Task: estimate the B3LYP-D4/C-PCM with no outer waters result for aqueous [Ru(HS)(H2O)5]²⁺ (octahedral, doublet; ligand, in any protonation state: sulfide).
Answer: highest harmonic wavenumber 3804 cm-1

Task: estimate the B3LYP-D4/C-PCM with no outer waters result for the aqueous [Zr(NCS)(OH)3(H2O)2] complex (distorted octahedral, singlet, ligand bound by 1 N; ligand, in any protonation state: thiocyanate).
Answer: highest harmonic wavenumber 3845 cm-1

Task: estimate the B3LYP-D4/C-PCM with no outer waters result for the [CeF7]³⁻ anion in water (capped octahedral, singlet).
Answer: highest harmonic wavenumber 441 cm-1

Q: What does B3LYP-D4/C-PCM with no outer waters give for the [Pb(C2H4O7P2)(H2O)]²⁻ dianion in the aqueous phase (distorted pyramidal, with the ion at the apex, singlet, ligand bound by 3 phosphoryl O, protonated at alcohol O; ligand, in any protonation state: 1-hydroxyethane-1,1-diphosphonate)?
A: The highest harmonic wavenumber is 3806 cm-1.

Task: estimate the B3LYP-D4/C-PCM with no outer waters result for aqueous [Sn(H2PO4)(H2O)4]⁺ (roughly square pyramidal, singlet, ligand bound by 1 phosphoryl O, protonated at phosphoryl O ×2; ligand, in any protonation state: phosphate).
Answer: highest harmonic wavenumber 3823 cm-1

Q: What does B3LYP-D4/C-PCM with no outer waters give for the aqueous [Ge(H3SiO4)(OH)3] complex (tetrahedral, singlet, ligand bound by 1 O, protonated at O ×3; ligand, in any protonation state: silicate)?
A: The highest harmonic wavenumber is 3812 cm-1.

Q: What does B3LYP-D4/C-PCM with no outer waters give for [VOCl2(H2O)3]+ in aqueous media (distorted coordination octahedron, total spin 0)?
A: The highest harmonic wavenumber is 3816 cm-1.

Task: estimate the B3LYP-D4/C-PCM with no outer waters result for the aqueous [SbF4(H2O)]⁻ ion (distorted square-based pyramidal, singlet spin state).
Answer: highest harmonic wavenumber 3838 cm-1